We ran HSE06 (VASP, on a learned potential's structure, mesh: 2) on Si hopping along O-Si⁴⁺-O at a Si(110)/SiO2 interface, model A (around 27: Si-O-Si 143° and 151°) and found that its site energy difference (final site minus initial site) is -1.30 eV.